First-principles data

compound; symmetry; system; method; remark; result
CoFe₃Mo; P1, triclinic; -; DFT-PBEsol; -; magnetization M 1.57 μ_B/atom
Co₃Fe₂; R3̄m, rhombohedral; (101̄1) surface, 6.4 Å slab; DFT (LDA); "not the ground state; doubtful: it includes the strain energy of another functional's geometry"; surface energy γ 3.51 J m⁻²
KLaSSe; R3m, rhombohedral; (112̄0) surface, 10.8 Å slab; DFT-HSE06; -; theoretical E_g^dir 2.823 eV
ClCsO₃; R3m, rhombohedral; (112̄0) surface, 12.7 Å slab; DFT-r2SCAN; -; theoretical E_g^dir 5.844 eV
Fe₃Gd₄MnSi₄; I4̄2m, tetragonal; -; PBEsol+SOC; -; "N(E) within ~0.4 eV of E_F 0.999 states/eV per atom; maximum site-projected spin moment 6.817 μ_B; magnitude of the largest atomic orbital magnetic moment 0.030 μ_B"
CaMg₂O₈P₂; P3̄, trigonal; (101̄1) surface, 7.7 Å slab; DFT-HSE06; -; "average distance from each atom to its closest neighbor 1.653 Å; film thickness (nucleus to nucleus) 6.312 Å; minimum nearest-neighbour distance 1.509 Å"
MgV2Ga4; I4/mmm; neutral Mg vacancy, 28-atom cell, from the pure elements; r2SCAN+SOC; -; formation energy 0.36 eV
Al₂BaSr; Cmcm, orthorhombic; -; MACE-MPA-0 (machine-learned potential); -; frequency of the lowest Γ-point optical mode (negative values denote imaginary frequencies) 54.05 1/cm
Hg3Zn3S4Se2; Cm; neutral Zn interstitial, 36-atom cell; HISS+SOC; doubtful: a label or description may not fit the structure that was computed; "theoretical largest E_g near the Fermi energy 0.966 eV; theoretical E_LUMO − E_HOMO 0.966 eV"
AgCl₆Li₂Mn; P1, triclinic; -; DFT-PBEsol; -; compression modulus 30 GPa
PdTa₈; I4/mmm, tetragonal; (100) surface, 9.6 Å slab; HISS; -; N(E) within ~0.2 eV of E_F 0.620 states/eV per atom
HfS₄V; P3̄m1, trigonal; neutral vanadium-on-Hf antisite, 36-atom supercell, referenced to the pure elements; MACE-MPA-0 (machine-learned potential); doubtful: it includes the strain energy of another functional's geometry; formation energy 2.20 eV